Within r2SCAN, Y₅RhAu₂ (#55) is found to have a formation energy per atom of -0.74 eV/atom.

Within r2SCAN, K2AmP4O12 (I-4) is found to have a formation energy per atom of -2.53 eV/atom.

Within r2SCAN, PdAg₃ (#59) is found to have a formation energy per atom of -0.07 eV/atom.

Ca₅MgZn (#123) was studied in r2SCAN, where its formation energy per atom equals -0.04 eV/atom.